formula & case & functional & remark & base-10 logarithm of the equilibrium fractional coverage of the intact adsorbate at 250 °C, without reactions \\
\hline
amorphous SiO2 film surface with an areal OH density of 4.1/nm² & bis(ethylcyclopentadienyl)ruthenium adsorbed on a full inhibitor layer of pivalic acid (bound by tBuCOOH + OH* → C5H9O2* + H2O; 2.8 per nm²), supercell area 1.45 nm², p_gas = 10 Pa & transition-state theory on ωB97M-V//r2SCAN+rVV10 & not checked against measurements; one patch of a glass that a learned potential made; the slab has a lower form; with estimated vibrations & -7.4 \\